First-principles data

Within PBEsol, Mo-site W (W_{Mo}) in ZrMoN2 (#187) (12.5% W doping) is found to have a near-Fermi-level density of states (DOS, window half-width ≈ 0.4 eV) of 0.405 states/eV per atom. Within LDA, YAgPb (#189) (remark: doubtful: the average over energy may be far from the value at the Fermi level itself, and can even change the other way) is found to have a near-Fermi-level density of states (DOS, window half-width ≈ 0.4 eV) of 0.248 states/eV per atom. Within LAK, Al-site In (In_{Al}) in SrAlSi (#187) (substitution level 1/8) is found to have a near-Fermi-level density of states (DOS, window half-width ≈ 0.4 eV) of 0.348 states/eV per atom. Ti2WGe6 (C222) was studied in PBEsol+SOC, where its near-Fermi-level density of states (DOS, window half-width ≈ 0.4 eV) equals 0.350 states/eV per atom. Within rev-vdW-DF2, neutral H in an interstitial position (H_{i}) in NbMoTe4 (#187) (supercell size: 24 atoms) is found to have a near-Fermi-level density of states (DOS, window half-width ≈ 0.4 eV) of 0.328 states/eV per atom. Within PBE, Ti3Pt (Pm-3n) is found to have a near-Fermi-level density of states (DOS, window half-width ≈ 0.4 eV) of 1.189 states/eV per atom. Within LAK, TiMo (#221) is found to have a near-Fermi-level density of states (DOS, window half-width ≈ 0.4 eV) of 1.426 states/eV per atom. Within PBE, a neutral In-on-Ga antisite defect (In_{Ga}) in GaInSb2 (#156) (supercell size: 36 atoms) is found to have a near-Fermi-level density of states (DOS, window half-width ≈ 0.4 eV) of 0.031 states/eV per atom. A neutral native P interstitial (P_{i}) in CaCuP (#194) (supercell size: 24 atoms) was studied in PBEsol, where its near-Fermi-level density of states (DOS, window half-width ≈ 0.4 eV) equals 0.271 states/eV per atom. Within PBEsol, Zr substituting for Hf in Ti2HfCN2 (P3m1) (1 in 4) is found to have a near-Fermi-level density of states (DOS, window half-width ≈ 0.4 eV) of 0.353 states/eV per atom. Mo-site Hf (Hf_{Mo}) in MoCrC2 (#194) (substitution level 1/8) was studied in PBE, where its near-Fermi-level density of states (DOS, window half-width ≈ 0.4 eV) equals 0.398 states/eV per atom. Within rev-vdW-DF2, the neutral Hf vacancy (V_{Hf}) in Hf3SnSe8 (#164) (supercell size: 36 atoms) is found to have a near-Fermi-level density of states (DOS, window half-width ≈ 0.4 eV) of 0.434 states/eV per atom. A neutral native Ge interstitial (Ge_{i}) in SiGe7 (#8) (supercell size: 32 atoms) was studied in PBE, where its near-Fermi-level density of states (DOS, window half-width ≈ 0.4 eV) equals 0.204 states/eV per atom. A neutral C-on-Ge antisite defect (C_{Ge}) (next to 3 C) in Ge3C (#160) (supercell size: 28 atoms) was studied in PBEsol, where its near-Fermi-level density of states (DOS, window half-width ≈ 0.4 eV) equals 0.266 states/eV per atom. Within PBEsol, PtNiGe2 (#31) is found to have a near-Fermi-level density of states (DOS, window half-width ≈ 0.4 eV) of 0.327 states/eV per atom. The neutral C vacancy (V_{C}) (site 2 of 2) in Si5C2Ge3 (#160) (supercell size: 30 atoms) was studied in GFN1-xTB (tight binding), where its near-Fermi-level density of states (DOS, window half-width ≈ 0.4 eV) equals 0.171 states/eV per atom. Ge-site P (P_{Ge}) in Si3C2Ge (#119) (substitution level 1/5) was studied in LDA, where its near-Fermi-level density of states (DOS, window half-width ≈ 0.4 eV) equals 0.138 states/eV per atom. Within PBEsol, HfZr3C4 (#221) is found to have a near-Fermi-level density of states (DOS, window half-width ≈ 0.4 eV) of 0.153 states/eV per atom. α-tantalum hemicarbide was studied in PBE, where its near-Fermi-level density of states (DOS, window half-width ≈ 0.4 eV) equals 0.278 states/eV per atom. Within r²SCAN, Zr substituting for Ti (site 1 of 2) in HfTi3N4 (Cmmm) (1 in 12) is found to have a near-Fermi-level density of states (DOS, window half-width ≈ 0.4 eV) of 0.404 states/eV per atom. FePd2Pt (#69) was studied in r²SCAN, where its near-Fermi-level density of states (DOS, window half-width ≈ 0.4 eV) equals 0.709 states/eV per atom, its spin polarisation in the vicinity of the Fermi level equals -33.96 % and its maximum site-projected spin moment equals 3.476 μB. SnGe3 (#42) was studied in PBEsol, where its near-Fermi-level density of states (DOS, window half-width ≈ 0.4 eV) equals 0.110 states/eV per atom, its G_VRH equals 26.88 GPa, its VRH-averaged elastic modulus E equals 69.12 GPa, its VRH Poisson's ratio equals 0.285, its empirical Vickers hardness estimate equals 4.060 GPa and its longitudinal sound speed in the polycrystalline material equals 4.171 km/s. YHf2Zr (Pmm2) was studied in r²SCAN, where its near-Fermi-level density of states (DOS, window half-width ≈ 0.4 eV) equals 0.885 states/eV per atom. Within r²SCAN, the neutral In vacancy (V_{In}) in InGaCuO4 (#160) (supercell size: 28 atoms) is found to have a near-Fermi-level density of states (DOS, window half-width ≈ 0.4 eV) of 0.307 states/eV per atom, a spin polarisation in the vicinity of the Fermi level of 24.78 %, a total magnetization of the cell of 2.419 μB and a maximum site-projected spin moment of 0.725 μB. Within rev-vdW-DF2, the neutral Ta vacancy (V_{Ta}) in TaWSe4 (#187) (supercell size: 24 atoms) is found to have a near-Fermi-level density of states (DOS, window half-width ≈ 0.4 eV) of 0.282 states/eV per atom. Within PBEsol, a substitutional Pd dopant (Pd_{Ni}) in fcc nickel (substitution level 1/27) is found to have a near-Fermi-level density of states (DOS, window half-width ≈ 0.4 eV) of 1.545 states/eV per atom, a spin polarisation in the vicinity of the Fermi level of -68.91 %, a total magnetization of the cell of 17.69 μB and a maximum site-projected spin moment of 0.713 μB. Within RPBE, Fe3GeC (#221) is found to have a near-Fermi-level density of states (DOS, window half-width ≈ 0.4 eV) of 0.898 states/eV per atom. Co-site Zn (Zn_{Co}) in TaNbCo4 (#216) (substitution level 1/16) was studied in PBEsol, where its near-Fermi-level density of states (DOS, window half-width ≈ 0.4 eV) equals 1.393 states/eV per atom. The neutral Ta vacancy (V_{Ta}) (site 1 of 2) in Ta3TiC4 (#47) (supercell size: 32 atoms) was studied in PBE, where its near-Fermi-level density of states (DOS, window half-width ≈ 0.4 eV) equals 0.271 states/eV per atom. Within PBEsol, Ni8TiGeSi6 (#146) is found to have a near-Fermi-level density of states (DOS, window half-width ≈ 0.4 eV) of 0.466 states/eV per atom and an E_mix (ref. Ni4GeSi3 and Ni4TiSi3, both R3) of -22.76 meV/atom. TaTiCN (#123) was studied in r²SCAN, where its near-Fermi-level density of states (DOS, window half-width ≈ 0.4 eV) equals 0.349 states/eV per atom. Pt-site Ni (Ni_{Pt}) in PtAg (#187) (5.56% Ni doping) was studied in PBE, where its near-Fermi-level density of states (DOS, window half-width ≈ 0.4 eV) equals 0.495 states/eV per atom.